crystal & system & functional & remark & harmonic vibrational wavenumber ν̃ [cm^-1] \\
\hline
α-cristobalite SiO2(101) surface with 4.9 single silanol groups per nm² & band of the O-H stretch of hydrogen-bonded OH bonded to Hf and Si (one mode per cell) at the reacting site before the step O-HfCl3* + H2Se → O-HfCl2(SeH)* + HCl (earlier: HfCl4 binds at O-H and loses Cl as HCl), slab model with a cell area of 1.6 nm² & PBEsol & such values missed their lab check in r2SCAN+rVV10 & 3267 \\